First-principles data

crystal & system & method & remark & desorption energy (E_des) of the etch product [eV] \\
\hline
bare amorphous Al2O3 & reaction AlCl3(NH3)* + 3 H* (on O) → Al vacancy holding 3 H + AlCl3(NH3)(g) at a top Al atom (originally bonded to 3 O), 1.11 nm² cell & r2SCAN+rVV10 & not checked against measurements; a state may be metastable; one patch of a glass that a learned potential made & 2.51 \\